Computed values

The reaction MoO2Cl2 → MoO2Cl* + Cl* at a full inhibitor layer of 1,3-dimethylimidazol-2-ylidene (bound by IMe → C5H7N2* + ½ H2; 2.6 per nm²), less one molecule per cell, on clean Mo(110) (1.54 nm² periodic slab, gas held at 10 Pa) was studied in transition-state theory on r2SCAN+rVV10 (remark: not checked against measurements; a structure isn't fully relaxed; from a constrained structure, not a true saddle; its electronic state is in doubt; the product can fall back, so it assumes a further step that takes 1 s; with estimated vibrations), where its lg(r_net / s⁻¹) per site, competing pathways excluded, T = 250 °C equals -6.8, its lg(r_net / s⁻¹) per site, competing pathways excluded, T = 400 °C equals -5.3 and its lg(r_net / s⁻¹) per site, competing pathways excluded, T = 550 °C equals -4.3. The reaction O-H* + AlMe3 → O-AlMe2* + CH4 (AlMe3 = trimethylaluminium) on amorphous HfO2 with 6.7 OH per nm² (1.19 nm² cell, gas at 10 Pa) was studied in transition-state theory on ωB97M-V//r2SCAN+rVV10 (remark: r2SCAN+rVV10 missed its lab check on sticking probabilities; one patch of a glass that a learned potential made), where its lg(r_net / s⁻¹) per site, competing pathways excluded, T = 150 °C equals 4.5, its lg(r_net / s⁻¹) per site, competing pathways excluded, T = 250 °C equals 4.4, its lg(r_net / s⁻¹) per site, competing pathways excluded, T = 350 °C equals 4.4 and its lg(r_net / s⁻¹) per site, competing pathways excluded, T = 450 °C equals 4.4. The reaction CCTBA → C12H9Co2O6* + H* (by C-H scission; CCTBA = dicobalt hexacarbonyl tert-butylacetylene) on clean Ru(0001) (1.01 nm² periodic slab, gas held at 10 Pa) was studied in transition-state theory on r2SCAN+rVV10 (remark: this method missed its lab check on sticking probabilities; the adsorbed molecule has a nearly broken bond), where its lg(r_net / s⁻¹) per site, competing pathways excluded, T = 150 °C equals 4.1, its lg(r_net / s⁻¹) per site, competing pathways excluded, T = 250 °C equals 4.1, its lg(r_net / s⁻¹) per site, competing pathways excluded, T = 350 °C equals 4.0 and its lg(r_net / s⁻¹) per site, competing pathways excluded, T = 450 °C equals 4.0. Within transition-state theory on optB88-vdW//r2SCAN+rVV10, the reaction [C4H9O3P]H* + Hf(NMe2)4 → [C4H9O3P]Hf(NMe2)3* + HNMe2 (Hf(NMe2)4 = tetrakis(dimethylamido)hafnium) at a full inhibitor layer of butylphosphonic acid (bound by BuPO3H2 + OH* → PC4H10O3* + H2O; 5.4 per nm²) on non-crystalline Al2O3 with 7.2 surface OH groups per square nanometer (1.11 nm² periodic slab, gas held at 10 Pa) (remark: not checked against measurements; a chelated product may be lower; a product has no bond to the surface, and might desorb; from a constrained structure, not a true saddle; one patch of a glass that a learned potential made; other bonds change too; the reference layer relaxed to a lower form; the slab has a lower form; the top may be a constrained point on the way into the layer; with estimated vibrations) is found to have a lg(r_net / s⁻¹) per site, competing pathways excluded, T = 150 °C of -7.2, a lg(r_net / s⁻¹) per site, competing pathways excluded, T = 250 °C of -6.9 and a lg(r_net / s⁻¹) per site, competing pathways excluded, T = 350 °C of -6.6. Within transition-state theory on rev-vdW-DF2//r2SCAN+rVV10, the reaction HfCp(NMe2)3 → Hf(C5H5)(NMe2)2* + NMe2* (HfCp(NMe2)3 = (cyclopentadienyl)tris(dimethylamido)hafnium) on clean W(110) (1.13 nm² periodic slab, gas held at 10 Pa) (remark: this method missed its lab check on sticking probabilities; crowded by its periodic images; the adsorbed molecule has a nearly broken bond; the product can fall back, so it assumes a further step that takes 1 s; with estimated vibrations) is found to have a lg(r_net / s⁻¹) per site, competing pathways excluded, T = 150 °C of -3.2, a lg(r_net / s⁻¹) per site, competing pathways excluded, T = 250 °C of -1.2, a lg(r_net / s⁻¹) per site, competing pathways excluded, T = 350 °C of -1.3 and a lg(r_net / s⁻¹) per site, competing pathways excluded, T = 450 °C of -1.4. Within transition-state theory on rev-vdW-DF2//r2SCAN+rVV10, the reaction Si-H* + MoO2Cl2 → Si-Cl* + MoHO2Cl on hydrogen-terminated silicon (110) surface with one H atom on each topmost Si (1.25 nm² periodic slab, gas held at 10 Pa) (remark: this method missed its lab check on sticking probabilities; with estimated vibrations) is found to have a lg(r_net / s⁻¹) per site, competing pathways excluded, T = 150 °C of -12.6, a lg(r_net / s⁻¹) per site, competing pathways excluded, T = 250 °C of -10.3, a lg(r_net / s⁻¹) per site, competing pathways excluded, T = 350 °C of -8.7 and a lg(r_net / s⁻¹) per site, competing pathways excluded, T = 450 °C of -7.5. The reaction C5HF6O2* + H2 → Hhfac + H* at a full inhibitor layer of hexafluoroacetylacetone (enol) (bound by Hhfac + NH2* → C5HO2F6* + NH3; 1.7 per nm²) on amorphous Si3N4 with 4.3 NH2 and 4.3 NH per nm² (1.16 nm² cell, gas at 10 Pa) was studied in transition-state theory on r2SCAN+rVV10 (remark: this method missed its lab check on layers' densities and losses; its edge-sharing tetrahedra may be unusually reactive; one patch of a glass that a learned potential made; the slab has a lower form), where its lg(r_net / s⁻¹) per site, competing pathways excluded, T = 150 °C equals -21.8, its lg(r_net / s⁻¹) per site, competing pathways excluded, T = 250 °C equals -17.3, its lg(r_net / s⁻¹) per site, competing pathways excluded, T = 350 °C equals -14.2 and its lg(r_net / s⁻¹) per site, competing pathways excluded, T = 450 °C equals -12.0. The reaction O-H* + Hf(NMe2)4 → O-Hf(NMe2)3* + HNMe2 (Hf(NMe2)4 = tetrakis(dimethylamido)hafnium) at a full inhibitor layer of trimethoxy(propyl)silane (bound by Si(nPr)(OMe)3 + H* → SiC5H13O2* + CH4O; 2.8 per nm²), less one molecule per cell, on non-crystalline SiO2 with 4.1 surface OH groups per square nanometer (1.45 nm² periodic slab, gas held at 10 Pa) was studied in transition-state theory on r2SCAN+rVV10 (remark: not checked against measurements; one patch of a glass that a learned potential made; the slab has a lower form; with estimated vibrations), where its lg(r_net / s⁻¹) per site, competing pathways excluded, T = 150 °C equals 4.1, its lg(r_net / s⁻¹) per site, competing pathways excluded, T = 250 °C equals 3.1 and its lg(r_net / s⁻¹) per site, competing pathways excluded, T = 350 °C equals 2.0. Within transition-state theory on ωB97M-V//r2SCAN+rVV10, the reaction Ru(chd)(CO)3 → RuC9H8O3* (in which its C bonds to the surface's O; Ru(chd)(CO)3 = tricarbonyl(1,3-cyclohexadiene)ruthenium) on hydroxylated m-ZrO2(-111) slab carrying 4.5 bridging OH per nm² (1.33 nm² periodic slab, gas held at 10 Pa) (remark: r2SCAN+rVV10 missed its lab check on sticking probabilities; the product can fall back, so it assumes a further step that takes 1 s; with estimated vibrations) is found to have a lg(r_net / s⁻¹) per site, competing pathways excluded, T = 150 °C of -11.9, a lg(r_net / s⁻¹) per site, competing pathways excluded, T = 250 °C of -12.7, a lg(r_net / s⁻¹) per site, competing pathways excluded, T = 350 °C of -13.3 and a lg(r_net / s⁻¹) per site, competing pathways excluded, T = 450 °C of -13.7. The reaction Mo(PhEt)2 → Mo(PhEt)* + PhEt* (Mo(PhEt)2 = bis(ethylbenzene)molybdenum) at a full inhibitor layer of aniline (bound by aniline → C6H6N* + ½ H2; 4.5 per nm²), less one molecule per cell, on bare TiN(100) (1.78 nm² cell, gas at 10 Pa) was studied in transition-state theory on rev-vdW-DF2//r2SCAN+rVV10 (remark: not checked against measurements; a structure isn't fully relaxed; from a constrained structure, not a true saddle; the final products' energy is unknown; with estimated vibrations), where its lg(r_net / s⁻¹) per site, competing pathways excluded, T = 150 °C equals -56.7, its lg(r_net / s⁻¹) per site, competing pathways excluded, T = 250 °C equals -46.2 and its lg(r_net / s⁻¹) per site, competing pathways excluded, T = 350 °C equals -39.1. The reaction HfCl4 → HfCl3* + Cl* at a full inhibitor layer of butanethiol (bound by BuSH + OH* → C4H9S* + H2O; 5.2 per nm²) on non-crystalline InGaZnO4 with 6.9 surface OH groups per square nanometer (1.16 nm² periodic slab, gas held at 10 Pa) was studied in transition-state theory on rev-vdW-DF2//r2SCAN+rVV10 (remark: not checked against measurements; a surface atom is drawn up, over an unknown barrier; from a constrained structure, not a true saddle; in the adsorbed product the ligand only bridges to the surface; one patch of a glass that a learned potential made; the product can fall back, so it assumes a further step that takes 1 s; the slab has a lower form; the top may be a constrained point on the way into the layer; with estimated vibrations), where its lg(r_net / s⁻¹) per site, competing pathways excluded, T = 150 °C equals -16.1, its lg(r_net / s⁻¹) per site, competing pathways excluded, T = 250 °C equals -15.7 and its lg(r_net / s⁻¹) per site, competing pathways excluded, T = 350 °C equals -15.4. The reaction Ru(CO)3(dmbd·H)* + H2 → RuH(CO)3* + dmbd·H2 on amorphous Ta2O5 with 4.7 OH per nm², carrying the product of O-H* + Ru(dmbd)(CO)3 → O-Ru(CO)3(dmbd·H)* (1.27 nm² periodic slab, gas held at 10 Pa) was studied in transition-state theory on optB88-vdW//r2SCAN+rVV10 (remark: not checked against measurements; a higher saddle may lie on the way; one patch of a glass that a learned potential made; the precursor's own reaction is doubtful; the slab has a lower form), where its lg(r_net / s⁻¹) per site, competing pathways excluded, T = 150 °C equals -5.4, its lg(r_net / s⁻¹) per site, competing pathways excluded, T = 250 °C equals -3.8, its lg(r_net / s⁻¹) per site, competing pathways excluded, T = 350 °C equals -2.7 and its lg(r_net / s⁻¹) per site, competing pathways excluded, T = 450 °C equals -1.9.